First-principles data

Crystal & Method & Remark & Enthalpy of dissociation at 298 K [kJ mol⁻¹] & ΔS$_{rxn}$ at 298 K and 1 bar [J/(mol K)] \\
\hline
the gas-phase reaction [B(nPr)3]2 → 2 B(nPr)3 & PBE0-D3(BJ) & not checked against measurements; the dimer is a loose pair & 36.2 & 185 \\